* Ga7PAs4Sb2 in R3m: HSE theoretical minimum direct energy gap 0.437 eV